Computed values

At the optB88-vdW//rev-vdW-DF2 level, the elementary step MoCl₂* → MoCl* + Cl* on C-covered Mo(110) with 5.3 preadsorbed C atoms per nm² (1.12 nm² cell) (remark: this method puts whole depositions too far uphill; the surface itself rearranges; the layer rearranges into a higher form than its reference, and a lower one may exist; the layer has a lower arrangement that the search missed) shows a ΔE_r (each adsorbed species calculated separately) of -0.91 eV.
At the r2SCAN level, the interstitial C-C pair in Ru [P6₃/mmc, hexagonal] (96-site supercell) shows a C–C separation in the most stable configuration found of 4.28 Å.
According to r2SCAN on HSE06 geometries, a Ga–vacancy defect pair (Ga(Zn)–V(In)) in ZnGaInO₄ [P2/m, monoclinic] (Ga and Zn ordered in rows, charge -1, spin 1/2, on the In site with 6 O at a mean 2.19 Å, about Cs symmetry, nucleus: O with 1 Zn at 2.02 Å and 2 In at 2.22 to 2.23 Å, with the most spin) has a quadrupolar coupling constant χ of oxygen-17 of -12.3 MHz and a net unpaired spin inside the atomic Voronoi polyhedron of 0.804 electrons.
At the rev-vdW-DF2//r2SCAN+rVV10 level, Si3H8 adsorbed on a-SiO₂ with a surface OH coverage of 4.1 per nm² (1.45 nm² cell) (remark: not checked against measurements; one patch of a glass that a learned potential made; the slab has a lower form) shows a molecular E_ads, negative for exothermic adsorption of -0.64 eV.
At the r2SCAN level, a Si–O defect pair (Si(Al)–Oᵢ) in α-Al₂O₃ (charge +1) (remark: such values missed their lab check) shows an initial-state ΔBE(O 1s) vs. defect-free crystal (single atom at r = 0.8 Å from defect center) of 2.04 eV, an initial-state ΔBE(O 1s) vs. defect-free crystal (single atom at r = 1.8 Å from defect center) of 0.58 eV, an O 1s binding energy shift from the defect-free crystal in the initial-state approximation, for one atom 1.9 Å from the defect centre (lower value of 2 site types at this distance) of 0.83 eV, an initial-state chemical shift of the oxygen 1s binding energy, referenced to the perfect lattice, for the atom with the higher value of 2 distinct kinds lying 1.9 Å from the centre of the defect of 2.89 eV, an initial-state ΔBE(O 1s) vs. defect-free crystal (single atom at r = 2.1 Å from defect center) of 0.99 eV and an initial-state ΔBE(O 1s) vs. defect-free crystal (single atom at r = 2.2 Å from defect center) of 1.13 eV.
According to r2SCAN ΔSCF on r2SCAN+rVV10 geometries, a surface O atom (bonded to 3 Hf; 3.9 Å below the adsorbate-free surface's top heavy atom) beside reacted F2 (split into 2 × F (on Hf)) on amorphous HfO₂ surface at a coverage of 6.7 OH per nm² (coverage 0.84 per nm²) (remark: its lab check passed, but had no case like this; one small patch, and a learned potential made the glass; other products may be lower) has an O 1s core-level binding energy (CLBE, from the surface's pre-adsorption vacuum level, aligned to one measured peak) of 534.21 eV, a ΔBE(O 1s) vs. the substrate peak of -0.14 eV, an O 1s initial-state shift vs. the substrate line of -0.24 eV and a ΔBE_final(O 1s) vs. substrate peak of 0.10 eV.
At the r2SCAN+rVV10 level, an individual Cu adatom on the (110) face of copper shows a shortest distance to an Cu atom at the most stable adsorption site of 2.32 Å, a height above the topmost atom of the clean surface at the most stable adsorption site of 1.10 Å, a Bader charge at the lowest-energy site of -0.03 e and an adatom local spin magnetic moment, magnitude, by Hirshfeld analysis at the energetically most favourable site of 0.00 Bohr magnetons.
According to PBEsol, the band of the P-H stretch of PH2 bonded to Si (2 modes per cell) at the reacting site after the step PH3(g) → PH2* + H* (at two bonded surface atoms (bare Si and bare Si)) on otherwise H-saturated Si(110) surface (1.3 nm² cell) (remark: not checked against measurements; the product may have lower forms; rough, from few k-points) has an in-plane IR intensity per cell (x + y) of 9.9 km/mol.
At the vdW-DF2 level, NF₃ on clean W(110) (coverage 0.88 per nm², reacted: split into N (on W) and 3 × F (on W), 3 F-N bonds opened) (remark: the same calculation in r2SCAN+rVV10 missed its lab check; other products may be lower) shows an energy of reactive adsorption from the gas phase, negative for exothermic adsorption of -11.78 eV.
According to r2SCAN+rVV10, β-phase Si₃N₄(0001) with mixed surface termination, 6.0 OH plus 6.0 NH per nm² (1.50 nm² cell) has an energy of the highest occupied electronic state in the slab's upper half, with the vacuum level at zero of -6.83 eV and a conduction band minimum of the slab's upper half relative to vacuum of -1.44 eV.